Computed values

## TiHfPbSrO$_6$ (space group Pmmm), (001) in-plane biaxial strain of +3%, no out-of-plane cell relaxation
PET-OMAD-S+D3(BJ) (machine-learned potential) results
energy relative to the unstrained cell: 27.64 meV/atom
mean in-plane stress, positive in tension: 10.85 GPa

## scandium aluminum nitride Sc$_5$AlN$_6$ (space group C2/m), ε = +1% along [100], all other strain components zero
SevenNet-0+D3(BJ) (machine-learned potential) results
energy relative to the unstrained cell: 1.273 meV/atom
uniaxial stress, positive in tension: 3.780 GPa

## ordered Ga$_{0.5}$Al$_{1.5}$O$_3$ (space group R3), +2.25% shear deformation between [1$\bar{1}$00] and [11$\bar{2}$0]
r²SCAN results
remark: doubtful: it includes the strain energy of another functional's geometry
energy relative to the unstrained cell: 1.966 meV/atom

## cubic CsPbF3 (space group Pm-3m), +1% uniaxial strain along [111], other dimensions held
MACE-MPA-0 (machine-learned potential) results
energy relative to the unstrained cell: 0.384 meV/atom
uniaxial stress, positive in tension: 0.519 GPa

## indium aluminum sulfide InAlS$_3$ (space group Cm), -2% uniaxial deformation along [010]
revPBE+D3(BJ) results
energy relative to the unstrained cell: 2.835 meV/atom
uniaxial stress, positive in tension: -2.346 GPa

## ordered Hf$_{0.5}$Ti$_{0.5}$S$_2$ (space group I$\bar{4}$m2), biaxial ε$_∥$ = +0.5%, (100) plane
PET-OMat-S (machine-learned potential) results
energy relative to the unstrained cell: 0.385 meV/atom
mean in-plane stress, positive in tension: 0.551 GPa

## zinc selenide ZnSe, (001) in-plane biaxial strain of +2%, no out-of-plane cell relaxation
Stillinger-Weber (force field) results
energy relative to the unstrained cell: 8.085 meV/atom
mean in-plane stress, positive in tension: 2.822 GPa

## KLiNb2O6 (space group R3), -2% biaxial strain in the (0001) plane
MACE-MPA-0 (machine-learned potential) results
energy relative to the unstrained cell: 8.297 meV/atom
mean in-plane stress, positive in tension: -4.373 GPa

## intermetallic CoCu (space group P$\bar{6}$m2), (11$\bar{2}$0) in-plane biaxial strain of -2.4%, no out-of-plane cell relaxation
MEAM (force field) results
energy relative to the unstrained cell: 19.79 meV/atom
mean in-plane stress, positive in tension: -12.09 GPa

## ruthenium cobalt silicide RuCo$_2$Si$_6$ (space group P$\bar{3}$m1), (11$\bar{2}$0) in-plane biaxial strain of +2%, no out-of-plane cell relaxation
LDA results
remark: doubtful
energy relative to the unstrained cell: 13.90 meV/atom

## ZnCdSSe (space group R3m), biaxial ε$_∥$ = +0.5%, (0001) plane
PBEsol+U results
energy relative to the unstrained cell: 0.336 meV/atom
mean in-plane stress, positive in tension: 0.494 GPa

## orthorhombic perovskite ZnNaF$_3$, biaxial ε$_∥$ = -3%, (001) plane
PBEsol results
energy relative to the unstrained cell: 9.749 meV/atom
mean in-plane stress, positive in tension: -4.196 GPa